We ran harmonic transition-state theory on optB88-vdW//rev-vdW-DF2 on AlI* + H* → Al* + HI* on Al/Ni-terminated NiAl(110) (remark: the same calculation in rev-vdW-DF2 missed its lab check on barriers; only an estimate, as no saddle converged) and found that its log10 of the forward rate coefficient in s⁻¹ per surface site at 200 °C, for unit coverages of the reactants is -8.8, its log10 of the forward rate coefficient in s⁻¹ per surface site at 300 °C, for unit coverages of the reactants is -4.8, its log10 of the forward rate coefficient in s⁻¹ per surface site at 400 °C, for unit coverages of the reactants is -2.0 and its log10(k_rev/s⁻¹) at 300 °C, per site at unit coverages is 10.9.

When the aqueous oxidation of the Ge-H bond of GeH(GeH3)2-H (a cluster model of germanium) by H2O2 with HF (+3 explicit H2O, [preassociated etchant] = 1 M, one-step oxidation) is calculated with ωB97M-V/C-PCM//B3LYP-D4 (remark: this method missed its lab check; probably too high, as this functional overestimates saddles with a long O-O bond), the Gibbs energy of the transition state relative to the separated reactants (Ge-O forms, H-O forms, Ge-H breaks, O-O breaks and H transfer, 25 °C) is 163.3 kJ/mol.

When the dissociation step HCl(a) → Cl(a) + H(a) on TiAl(110) (γ phase, Al termination) is calculated with RPBE//rev-vdW-DF2, the forward barrier E_a,fwd, referenced to the adsorbed reactant is 0.17 eV and the apparent activation barrier, referenced to the gas-phase reactant is 0.14 eV.

When the gas-phase dissociative electron attachment e⁻ + GaH(OiPr) → GaH + OiPr⁻ is calculated with PBE0-D3(BJ)//ωB97X-D3(BJ) (remark: not checked against measurements), the thermochemical threshold E_th(0 K) is 0.72 eV.

We ran r2SCAN + dilute-defect thermodynamics with r2SCAN vibrations on a Zr vacancy in Zr2Si [No. 140] (remark: this method missed its lab check on diffusion in compounds; uses lower magnetic states in which it wasn't relaxed) and found that its lg c_d at thermal equilibrium, 400 °C, stoichiometric material, c_d per lattice site is -27.1, its log10 of the equilibrium defect concentration per lattice site at 400 °C with 0.2 at.% excess Si is -22.0 and its log10 of the equilibrium defect concentration per lattice site at 400 °C with 0.2 at.% excess Zr is -34.1.

We ran HSE06 on substitutional Li on the Ga site in GaN (total magnetic moment 1 μB for q = -1 and 0 μB for q = -2) (remark: such values missed their lab check) and found that its reorganization energy in charge state -1, from the optimized geometry of charge state -2 is 0.56 eV, its S_HR in charge state -1, from the geometry of charge state -2 is 13, its ħω_eff, charge state q = -1, along the -1/-2 configuration coordinate is 36 meV, its reorganization energy in charge state -2, from the optimized geometry of charge state -1 is 0.80 eV, its S_HR in charge state -2, from the geometry of charge state -1 is 16 and its ħω_eff, charge state q = -2, along the -1/-2 configuration coordinate is 45 meV.

When an O atom (bonded to 1 In and 2 Ga; 3.80 Å from the defect) at an O vacancy holding one H (charge -1; as H on metal; the missing O was bonded to 2 Ga and 2 Zn; nearest metals Ga at 1.8 Å, Zn at 2.5 Å, Ga at 2.9 Å, In at 3.3 Å and Zn at 3.5 Å) in amorphous InGaZnO4 with a low mass density of 5.24 g cm⁻³ is calculated with LAK on r2SCAN geometries (remark: such values missed their lab check; a learned potential made the glass; it may ionize in a larger cell; metals trap two of the electrons, and in HSE06 such forms are almost never as stable as charge +1; includes a lasting rearrangement of the glass), the ¹⁷O quadrupole coupling C_Q (eQV_zz/h) is 4.98 MHz.

We ran HSE06 on one H atom captured in an O vacancy in a-InGaZnO_x (In:Ga:Zn = 2:3:1) (site-averaged) (remark: a learned potential made the glass; not checked against measurements) and found that its insertion energy per H into the vacancy from H2 gas, empty charge state 0, filled charge state +1, E_F = CBM (negative means favourable) is -0.22 eV and its insertion energy per H into the vacancy from H2 gas, empty charge state +2, filled charge state +1, E_F = CBM (negative means favourable) is -0.39 eV.

When the gas-phase ion-pair formation e⁻ + GaMe(OH2) → Ga(OH2)⁺ + CH3⁻ + e⁻ is calculated with CCSD(T)//ωB97X-D3(BJ) (remark: not checked against measurements), the thermochemical threshold E_th(0 K) is 7.76 eV.

When SiH2Cl on the Si-terminated (111) facet of TiSi2 (C54 structure) after preadsorption of 4.4 CH3CH(CH3)O per nm² (in-plane cell area 1.36 nm²) is calculated with rev-vdW-DF2 (remark: this method missed its lab check on clean surfaces; the surface itself rearranges; the layer has a lower arrangement that the search missed; the search may have missed a lower arrangement of the layer), the formation energy (gas-phase references: SiH4, HCl, H2) is -0.19 eV and the change in adsorption energy relative to the clean surface (positive = weaker binding) is 1.15 eV.

We ran optB88-vdW//r2SCAN+rVV10 on the reaction O-H* + Ru(EtCp)2 → O-Ru(EtCp)* + EtCpH (Ru(EtCp)2 = bis(ethylcyclopentadienyl)ruthenium) at a full inhibitor layer of acetylacetone (enol) (bound by Hacac + OH* → C5H7O2* + H2O; 3.3 per nm²), less one molecule per cell, on OH-terminated amorphous HfO2 (6.7 OH nm⁻²) (A = 1.19 nm² per cell) (remark: not checked against measurements; a higher saddle may lie on the way; crowded by its periodic images; from a constrained structure, not a true saddle; one patch of a glass that a learned potential made) and found that its energy barrier with respect to the adsorbed state is 3.09 eV.

We ran DD-PBE0 on HSE06 geometries on the H-Sn pair (H_i–Sn_Si) in quartz (SiO2) [No. 154] (charge 0, spin 1/2, about C1 symmetry, nucleus: O with 1 Si at 1.59 Å and 1 Sn at 1.94 Å, 1.94 Å from the atom with the most spin) and found that its ¹⁷O isotropic hyperfine coupling constant is -98.9 MHz, its anisotropic ¹⁷O hyperfine coupling constant b (A∥ = a + 2b) is -18.0 MHz, its nuclear quadrupole coupling constant of ¹⁷O is -5.29 MHz and its Voronoi atomic spin population ρ is 0.107 electrons.

We ran r²SCAN on a random fcc Cu0.917Pd0.083 alloy and found that its average net atomic charge of Cu from Bader analysis is 0.03 e and its average net atomic charge of Pd from Bader analysis is -0.38 e.

We ran transition-state theory on optB88-vdW//r2SCAN+rVV10 on the reaction O-H* + MoCl5 → O-MoCl4* + HCl at a full inhibitor layer of (dimethylamino)dimethyl(octyl)silane (bound by SiMe2(nOct)(NMe2) + H* → SiC10H23* + C2H7N; 2.7 per nm²), less one molecule per cell, on OH-terminated amorphous Al2O3 (7.2 OH nm⁻²) (10 Pa gas pressure, 1.11 nm² cell) (remark: not checked against measurements; energies may be too low, as the slab itself rearranged; one patch of a glass that a learned potential made; the slab has a lower form; with estimated vibrations) and found that its log10 of the net rate per site in s⁻¹ at 250 °C, for this reaction in the absence of competing ones is -0.4, its log10 of the net rate per site in s⁻¹ at 400 °C, for this reaction in the absence of competing ones is -0.7 and its log10 of the net rate per site in s⁻¹ at 550 °C, for this reaction in the absence of competing ones is -0.9.

When a C atom (bonded to O and 2 C, and to O of the surface) of intact adsorbed acetylacetone (enol) on Ir(111)-(2×2)-O (θ = 1/4, fcc sites) (adsorption density 0.98 nm⁻²) is calculated with r2SCAN on r2SCAN+rVV10 geometries (remark: a bond of the surface opens), the atoms-in-molecules (AIM) charge on C in the ground state is 1.01 e, the C Bader charge (core-hole state, incl. hole charge) is -0.05 e and the adsorbate Bader electron gain in the core-hole state (overstates charge transfer) is 1.10.

When an isolated system of one neutral beryllium atom and one neutral mercury atom (lowest-energy state found, with respect to the isolated atoms) is calculated with scalar-relativistic LDA (remark: not checked against measurements), the interatomic potential at 1.6 Å is 3.770 eV, the interatomic potential at 1.8 Å is 1.371 eV, the interatomic potential at 2 Å is 0.279 eV, the interatomic potential at 2.2 Å is -0.182 eV, the interatomic potential at 2.4 Å is -0.343 eV and the interatomic potential at 2.6 Å is -0.370 eV.